Calculated properties

- Sn on Zr's site in amorphous ZrB2, mean over sites: PBEsol on r2SCAN geometries (remark: not checked against measurements; a learned potential made the glass; some hops end in hardly any well; some hops differ from the host atom's; sites were chosen for an easy hop of the host's atom) activation energy of the vacancy hop relative to Zr's own (barrier difference less binding) -1.15 eV